Formula  System  Theory  Remark  Result
InF3(01-12)  ligand transfer F* + Hacac → acac* + HF, which hands acac to a top In atom (originally bonded to 6 F), cell area 1.17 nm²  r2SCAN+rVV10  the product has a lower form  equilibrium length of the newly formed O-In bond in the optimized product structure 2.24 Å
clean In2O3(111) surface of the bixbyite phase  ligand transfer O* + Hhfac → O-H* + hfac*, which hands hfac to a top In atom (originally bonded to 5 O), cell area 1.78 nm²  r2SCAN+rVV10  -  equilibrium length of the newly formed O-In bond in the optimized product structure 2.36 Å; equilibrium length of the newly formed H-O bond in the optimized product structure 0.97 Å